Compound; System; Method; Remark; NQCC C_Q for ¹⁷O [MHz]
non-crystalline InGaZnO4 formed by cooling at 3 kelvin per picosecond; "O atom (bonded to 1 In, 1 Ga and 1 Zn; 2.74 Å from the defect) at an O vacancy (charge 0; the missing O was bonded to 2 Ga and 1 Zn; nearest metals Ga at 1.4 Å, Zn at 1.4 Å, Ga at 2.1 Å, Zn at 3.5 Å and Zn at 3.6 Å)"; HSE06 on r²SCAN geometries; "such values missed their lab check; a learned potential made the glass"; 5.61